First-principles data

* Co3IrSi4 in R3, #146: PBEsol lowest q = 0 optical phonon frequency ν_opt (minus sign if imaginary) 146.2 cm-1
* CaMg2N2 in P-3m1, #164: PET-OMat-S (machine-learned potential) lowest q = 0 optical phonon frequency ν_opt (minus sign if imaginary) 175.6 cm-1
* cubic SrHfO3 in Pm-3m: PBEsol (remark: doubtful) lowest q = 0 optical phonon frequency ν_opt (minus sign if imaginary) -33.20 cm-1
* Hf2ZrS2Se4, nanosheet, εyy = +2.25%, other strain components zero, y in-plane and ⊥ shortest lattice vector: r²SCAN lowest q = 0 optical phonon frequency ν_opt (minus sign if imaginary) 53.29 cm-1